Simulation summary

- ZrHfO$_4$ (Pc, No. 7), yttrium–tantalum complex (Y$_{\mathrm{Zr}}$–Ta$_{\mathrm{Hf}}$), ferroelectric orthorhombic phase with alternating (001) planes of Hf and Zr, q = -1, S = 1/2, near-C1 symmetry: r²SCAN on HSE06 geometries net spin on all the Hf atoms 0.02 electrons, net spin on all the O atoms 0.23 electrons, net spin on all the Ta atoms 0.64 electrons, net spin on all the Y atoms 0.00 electrons, net spin on all the Zr atoms 0.11 electrons
- HfO$_2$ (Pca2$_1$, No. 29), indium substitutional on hafnium (In$_{\mathrm{Hf}}$), spin-1 center in the +1 charge state, symmetry close to C1: HSE06 (remark: a lower, rearranged state exists; the electron may be partly the host's own) net spin on all the Hf atoms -0.07 electrons, net spin on all the In atoms 0.00 electrons, net spin on all the O atoms 2.07 electrons
- α-quartz SiO$_2$, nitrogen–hafnium complex (N$_{\mathrm{O}}$–Hf$_{\mathrm{Si}}$), spin-1 center in the +1 charge state, symmetry close to C1: HSE06 net spin on all the Hf atoms -0.02 electrons, net spin on all the N atoms 1.84 electrons, net spin on all the O atoms 0.16 electrons, net spin on all the Si atoms 0.01 electrons